## CH2CH(CH2)O* + O* → CH2CH(CH)O* + OH* on Rh(100)
rev-vdW-DF2 results
remark: not checked against measurements
reaction energy for separately adsorbed reactants and products: 0.09 eV